With r²SCAN+rVV10, we obtain for initially clean monoclinic HfO₂(1̄11) with 0.8 HBr per nm² adsorbed (1.31 nm² surface cell) (remark: from a provisional projection) a pre-modification mean ICOHP of the back bonds to Hf that survive, at surface O that becomes bonded to 1 added H of -7.00 eV and an average O-Hf back-bond ICOHP after surface modification (unbroken bonds, surface O with 1 added H) of -4.35 eV.